Computed values

Calculations on Ga2TaAsO8 [Cmmm, no. 65] with r2SCAN (remark: without LO-TO splitting) yield a highest Γ-point phonon frequency of 877 cm-1.

With PBEsol, we obtain for A15 Ta3Au (+0.5% biaxial strain parallel to (001)) (remark: without LO-TO splitting) a highest Γ-point phonon frequency of 206 cm-1.